According to ωB97M-V//ωB97X-D3(BJ), Rh(SiH3)⁻(g) → Rh(g) + SiH3⁻(g) (remark: not checked against measurements; a ground state's spin is unsure; an atom's spin-orbit lowering may be too small) has an energy change on dissociation at 0 K of 2.87 eV.